Calculated properties

DFT (PBEsol) gives Cu4Zn5 (I4/mmm) a N(E) within ~0.4 eV of E_F of 0.237 states/eV per atom.
DFT (r2SCAN) predicts that the point defect Si_Ge in Au7K4Ge2 (#166) (1 in every 4 substituted) has a N(E) within ~0.4 eV of E_F of 0.231 states/eV per atom.
DFT (PBEsol) predicts that the point defect Mn_Cu in fcc copper (12.5% Mn substitution) has a N(E) within ~0.4 eV of E_F of 0.490 states/eV per atom, a near-E_F spin polarization of -40.28 %, a total magnetization of the cell of 3.927 μ_B and a max. atomic spin moment m_s of 3.580 μ_B.
DFT (r2SCAN) gives the point defect Ag_Ir in Al3CoRhIr (#99) (1 in every 4 substituted) a N(E) within ~0.4 eV of E_F of 0.255 states/eV per atom, a near-E_F spin polarization of 34.18 %, a total magnetization of the cell of 2.851 μ_B and a max. atomic spin moment m_s of 0.902 μ_B.